Simulation summary

Al3Ti (space group No. 139), Au substituting for Al (Au_Al) (site 5 of 5), Au doping level: 2.08%; HSE06; electronic density of states near the Fermi level (within about 0.4 eV) 0.303 states/eV per atom
Au5In (space group P4/mmm), Zn substituting for Au (next to 9 Au and 1 In), 1 in 20; r²SCAN; electronic density of states near the Fermi level (within about 0.4 eV) 0.326 states/eV per atom
CsKPb2Bi2 (space group Cm); PBEsol (remark: doubtful: this method may have relaxed the cell to another structure than the given one); electronic density of states near the Fermi level (within about 0.4 eV) 0.309 states/eV per atom
RuMo2NbN4 (space group No. 156), neutral Ru-on-Mo antisite defect (Ru_Mo) (site 2 of 2), supercell size: 32 atoms; SG4; electronic density of states near the Fermi level (within about 0.4 eV) 0.541 states/eV per atom
ZnCu3Au12 (space group No. 123); optB86b-vdW (remark: doubtful); electronic density of states near the Fermi level (within about 0.4 eV) 0.323 states/eV per atom
Pt4ThLaSi4 (space group No. 12), As substituting for Si (As_Si) (site 2 of 2), substituted fraction x = 1/12; MS-PBEl; electronic density of states near the Fermi level (within about 0.4 eV) 0.389 states/eV per atom
Hf2MgC (space group No. 166), Si substituting for C (Si_C), substituted fraction x = 1/13; r2SCAN+SOC; electronic density of states near the Fermi level (within about 0.4 eV) 0.440 states/eV per atom
Pd13Pt3 (space group No. 38), neutral Pd vacancy (V_Pd) (site 4 of 7), supercell size: 32 atoms; PBEsol; electronic density of states near the Fermi level (within about 0.4 eV) 1.639 states/eV per atom
PtV7 (space group No. 229), Fe substituting for Pt (Fe_Pt), substituted fraction x = 1/4; BEEF-vdW (remark: doubtful: the average over energy may be far from the value at the Fermi level itself, and can even change the other way); electronic density of states near the Fermi level (within about 0.4 eV) 1.206 states/eV per atom
δ′-Ti2N, In substituting for Ti (In_Ti), substituted fraction x = 1/20; PBEsol; electronic density of states near the Fermi level (within about 0.4 eV) 0.528 states/eV per atom
AlNiTi2 (space group No. 123), neutral interstitial H (H_i), supercell size: 32 atoms; mBEEF; electronic density of states near the Fermi level (within about 0.4 eV) 0.976 states/eV per atom
TiMoTa4Nb6 (space group No. 44); r²SCAN; electronic density of states near the Fermi level (within about 0.4 eV) 1.262 states/eV per atom; E_mix (ref. Nb6Mo5Ti and Nb6Ta5Ti, both Immm) -1.771 meV atom⁻¹
RhRuZrHf (space group No. 216); r2SCAN+SOC; electronic density of states near the Fermi level (within about 0.4 eV) 0.737 states/eV per atom
Ba4GeP (space group No. 123), C substituting for P (C_P), substituted fraction x = 1/4; AM05; electronic density of states near the Fermi level (within about 0.4 eV) 0.566 states/eV per atom
CuAg2NiO4 (space group No. 10), neutral native Cu interstitial (Cu_i), supercell size: 32 atoms; r²SCAN; electronic density of states near the Fermi level (within about 0.4 eV) 0.310 states/eV per atom; spin polarization near E_F 31.74 %; net spin magnetic moment per cell 8.632 μB; highest spin moment of any atom 0.949 μB
AgRuY2C (space group No. 123), Cu substituting for Ag (Cu_Ag), substituted fraction x = 1/6; GAM; electronic density of states near the Fermi level (within about 0.4 eV) 0.511 states/eV per atom
WGeSi (space group No. 99); SOGGA11; electronic density of states near the Fermi level (within about 0.4 eV) 0.181 states/eV per atom
AuPd5Sr8 (space group No. 82); GAM; electronic density of states near the Fermi level (within about 0.4 eV) 0.502 states/eV per atom
CuGePS (space group No. 160), Sn substituting for Ge (Sn_Ge), substituted fraction x = 1/13; PBEsol+D3(BJ); electronic density of states near the Fermi level (within about 0.4 eV) 0.121 states/eV per atom
Ti5C4N (space group Immm); r²SCAN; electronic density of states near the Fermi level (within about 0.4 eV) 0.188 states/eV per atom
Cu4O3 (space group I41/amd), As substituting for O (site 2 of 2), 8.33% As; PBEsol; electronic density of states near the Fermi level (within about 0.4 eV) 0.381 states/eV per atom; spin polarization near E_F 0.20 %; net spin magnetic moment per cell 1.849 μB; highest spin moment of any atom 0.311 μB
Pd16Te15Cl (space group No. 187); r²SCAN; electronic density of states near the Fermi level (within about 0.4 eV) 0.513 states/eV per atom
Al2InMgSr (space group No. 44), Ba substituting for Sr (Ba_Sr), substituted fraction x = 1/9; r2SCAN+SOC; electronic density of states near the Fermi level (within about 0.4 eV) 0.273 states/eV per atom
AlTa2C MAX phase (space group No. 194); r²SCAN; electronic density of states near the Fermi level (within about 0.4 eV) 0.297 states/eV per atom